BiLu, (001) slab, about 12 Å thick by WC => density of states within about 0.2 eV of the Fermi energy 0.141 states/eV per atom
1T-VTe2 [P-3m1], sheet, 1 layer by r2SCAN+rVV10 => density of states within about 0.2 eV of the Fermi energy 0.609 states/eV per atom, spin polarization around the Fermi energy 75.09 %, largest atomic spin magnetic moment 1.603 Bohr magnetons
HfSeTe [P3m1] by LDA => density of states within about 0.2 eV of the Fermi energy 0.237 states/eV per atom, mean carrier speed at the Fermi energy 4.374 10⁵ m/s
Pd(001) surface, 9.7 Å film by rVV10 => density of states within about 0.2 eV of the Fermi energy 2.059 states/eV per atom
FeCo(010) surface [Cmmm, #65], 8.0 Å film by PBEsol => density of states within about 0.2 eV of the Fermi energy 0.942 states/eV per atom, spin polarization around the Fermi energy -64.58 %, largest atomic spin magnetic moment 2.814 Bohr magnetons
TiMoNH [R3m] by LDA => density of states within about 0.2 eV of the Fermi energy 0.466 states/eV per atom, mean carrier speed at the Fermi energy 3.630 10⁵ m/s
TiHfSi4 [F222, #22] by PBEsol => density of states within about 0.2 eV of the Fermi energy 0.338 states/eV per atom
MoWSi4, (100) slab, about 8 Å thick ({001} on the underlying tetragonal axes), with As for the outermost Si by PBE => density of states within about 0.2 eV of the Fermi energy 0.713 states/eV per atom